DFT results

Compound & Symmetry & Theory & Result \\
\hline
tetragonal Zn$_3$CoTe$_4$ & No. 115 & r²SCAN+rVV10 & density 5.77 g cm⁻³; cohesive energy of the solid 2.89 eV/atom \\
orthorhombic Cs$_2$AuBi & No. 63 & DFT (r2SCAN) & average volume per atom 46.3 Å^3/atom \\